Computed values

[TaO(H2SiO4)(OH)3(H2O)]²⁻ dianion in the aqueous phase, octahedral, singlet, ligand bound by 1 O, protonated at O ×2; ligand, in any protonation state: silicate by ωB97M-V/SMD//B3LYP-D4 with 12 explicit outer waters -> total IAO charge on the outer water molecules -0.50 e
aqueous-phase [WCl2(OH)2(H2O)2], octahedral, triplet by ωB97M-V/SMD//B3LYP-D4 with 12 explicit outer waters -> total IAO charge on the outer water molecules 0.30 e
aqueous species Hf(H3SiO4)(OH)2(H2O)3⁺, octahedral, singlet, ligand bound by 1 O, protonated at O ×3; ligand, in any protonation state: silicate by ωB97M-V/SMD//B3LYP-D4 with 12 explicit outer waters -> total IAO charge on the outer water molecules 0.48 e
aqueous [TiO(C2H3NO2)(OH)2]²⁻, square pyramidal, singlet, ligand bound by 1 O on N and 1 carbonyl O; ligand, in any protonation state: acetohydroxamate by ωB97M-V/SMD//B3LYP-D4 with 12 explicit outer waters -> total IAO charge on the outer water molecules -0.65 e
[Sc(C2HO4)(H2O)5]²⁺ dissolved in water, pentagonal bipyramidal, singlet, ligand bound by 2 carboxyl O, protonated at carboxyl O; ligand, in any protonation state: oxalate by ωB97M-V/SMD//B3LYP-D4 with 12 explicit outer waters -> total IAO charge on the outer water molecules 0.79 e
aqueous species PtBr(H2O)3⁺, square planar, singlet by ωB97M-V/SMD//B3LYP-D4 with 12 explicit outer waters -> total IAO charge on the outer water molecules 0.42 e
aqueous species Ni(C2H2N3)(C2H3N3)(H2O)4⁺, octahedral, triplet, ligand bound by 2 ring N, protonated at ring N; ligand, in any protonation state: 1,2,4-triazole by ωB97M-V/SMD//B3LYP-D4 with 12 explicit outer waters -> total IAO charge on the outer water molecules 0.09 e
aqueous [TiO(C4H6O5)(H2O)4]²⁺, octahedral, singlet, ligand bound by 1 carboxyl O, protonated at alcohol O and carboxyl O ×2; ligand, in any protonation state: L-malate by ωB97M-V/SMD//B3LYP-D4 with 12 explicit outer waters -> total IAO charge on the outer water molecules 0.74 e
aqueous [Zn(H2PO4)3(H2O)3]⁻, octahedral, singlet, ligand bound by 2 phosphoryl O and 1 phosphoryl OH, protonated at coordinated phosphoryl O and phosphoryl O ×5; ligand, in any protonation state: phosphate by ωB97M-V/SMD//B3LYP-D4 with 12 explicit outer waters -> total IAO charge on the outer water molecules -0.10 e
[AsO(C6H4O2)(OH)]²⁻ dianion in the aqueous phase, trigonal pyramidal, singlet, ligand bound by 1 phenolic O; ligand, in any protonation state: catecholate by ωB97M-V/SMD//B3LYP-D4 with 12 explicit outer waters -> total IAO charge on the outer water molecules -0.74 e
aqueous species Ce(C4H5NO4)(H2O)6⁺, tricapped trigonal prismatic, doublet, ligand bound by 1 amine N and 2 carboxyl O; ligand, in any protonation state: iminodiacetate by ωB97M-V/SMD//B3LYP-D4 with 12 explicit outer waters -> total IAO charge on the outer water molecules 0.12 e
aqueous species Ce(C4H4O5)(H2O)6⁺, tricapped trigonal prismatic, doublet, ligand bound by 1 alcohol OH and 2 carboxyl O, protonated at coordinated alcohol O; ligand, in any protonation state: L-malate by ωB97M-V/SMD//B3LYP-D4 with 12 explicit outer waters -> total IAO charge on the outer water molecules 0.27 e
aqueous-phase [Ag(C2H8N2)(OH)], T-shaped, singlet, ligand bound by 2 amine N; ligand, in any protonation state: ethylenediamine by ωB97M-V/SMD//B3LYP-D4 with 12 explicit outer waters -> total IAO charge on the outer water molecules -0.19 e